DFT (PBEsol) run on ZnMg3Se3Te (Pm, monoclinic) finished: formation energy from the elements = -0.99 eV per atom
N12 run on MoTaTi6Ge4 (C2/m, monoclinic) finished: formation energy from the elements = -0.60 eV per atom
RPA@r2SCAN run on BS (Fm-3m, cubic) finished: formation energy from the elements = 0.72 eV per atom
SevenNet-0 (machine-learned potential) run on Ta2TiC2 (Immm, orthorhombic) finished: formation energy from the elements = -0.70 eV per atom
DFT-LDA run on SnGe2SiSe8 (P-4, tetragonal) (remark: doubtful: it includes the strain energy of another functional's geometry) finished: formation energy from the elements = -0.25 eV per atom
DFT-LDA run on MgRu2Ge2 (I4/mmm) finished: formation energy from the elements = -0.23 eV per atom
vdW-DF3-opt2 run on Zn2Mg2STe3 (Cm, monoclinic) finished: formation energy from the elements = -0.74 eV per atom
DFT (PBEsol) run on NiFe2 (Fd-3m, cubic) finished: formation energy from the elements = 0.19 eV per atom
HSE06 hybrid DFT run on Ra2Rb2O3 (C2/m, monoclinic) finished: formation energy from the elements = -1.68 eV per atom
r2SCAN meta-GGA run on TaB2 (I41/amd, tetragonal) finished: formation energy from the elements = -0.67 eV per atom; vs experiment: TaB2 (P6/mmm): formation enthalpy -209.3 kJ/mol (298 K)
mBEEF run on CuMg2Si2 (P4/mbm, tetragonal) finished: formation energy from the elements = -0.01 eV per atom
AM05 run on AlNi5As (P4/mmm, tetragonal) (remark: doubtful: it includes the strain energy of another functional's geometry) finished: formation energy from the elements = -0.33 eV per atom
r2SCAN meta-GGA run on HgTlBiSnBr4 (Cm) finished: formation energy from the elements = -0.68 eV per atom
rMS-RPBEl run on AlGaZn2Ca (Imm2, orthorhombic) (remark: doubtful: it includes the strain energy of another functional's geometry) finished: formation energy from the elements = -0.32 eV per atom
PBEsol+D3 run on Sr4Sb2O (I4mm, tetragonal) (remark: doubtful) finished: formation energy from the elements = -1.80 eV per atom
optB86b-vdW run on PtSnHfSe6 (Cm, monoclinic) (remark: doubtful: it includes the strain energy of another functional's geometry) finished: formation energy from the elements = -0.66 eV per atom
r2SCAN-L run on InAgSTe (I212121, orthorhombic) (remark: doubtful: it includes the strain energy of another functional's geometry) finished: formation energy from the elements = -0.43 eV per atom
MACE-MPA-0 (machine-learned potential) run on Pb2Ba2As2O (I4/mmm, tetragonal) finished: formation energy from the elements = -0.95 eV per atom
DFT (PBEsol) run on YSbO4 (I41/amd) finished: formation energy from the elements = -2.28 eV per atom
AM05 run on PtPdSr2Ge6 (Amm2, orthorhombic) (remark: doubtful: it includes the strain energy of another functional's geometry) finished: formation energy from the elements = -0.63 eV per atom
optB86b-vdW run on Ti2C (P42/mnm, tetragonal) finished: formation energy from the elements = -0.71 eV per atom
DFT (PBEsol) run on Ti2HfMg3N6 (C2/m, monoclinic) finished: formation energy from the elements = -1.47 eV per atom
mBEEF run on Hg4SSeTe2 (Amm2, orthorhombic) finished: formation energy from the elements = -0.20 eV per atom
AM05 run on Y2Se3 (R-3c, rhombohedral) finished: formation energy from the elements = -1.84 eV per atom